Calculations on the first transition state in the aqueous cleavage of the Sn-O bond of Sn(CH3)2(OH)-OSn(OH)2CH3 (a cluster model of a tin-oxo resist) by F⁻ (3 further explicit waters, etchant at 1 mol/L, a path on which the metal first binds the new group; at this point: Sn-F forms and Sn-O breaks) with ωB97M-V/SMD//B3LYP-D4 yield a bond order (Wiberg) of the Sn–O linkage to the departing fragment of 0.53, an intrinsic atomic orbital partial charge on the central tin atom of 1.75 e, an IAO-derived partial atomic charge on the O being displaced of -0.89 e and a Wiberg bond order (WBO) of the forming tin–fluorine bond of 0.05.
Calculations on the transition state in the aqueous cleavage of the Sn-O bond of Sn(OH)3-OSn(OH)2CH3 (a cluster model of a tin-oxo resist) by acid hydrolysis with H3O⁺ (3 further explicit waters, etchant at 1 mol/L, hydrolysis; at this point: Sn-O breaks) with ωB97M-V/SMD//B3LYP-D4 yield a bond order (Wiberg) of the Sn–O linkage to the departing fragment of 0.03.